DFT results

Q: What does r²SCAN+D3(BJ) give for a neutral hydrogen interstitial in cubic F3Lu (space group No. 221) (supercell of 32 atoms, under lutetium-rich conditions) (remark: doubtful: it includes the strain energy of another functional's geometry)?
A: The formation energy is 2.18 eV.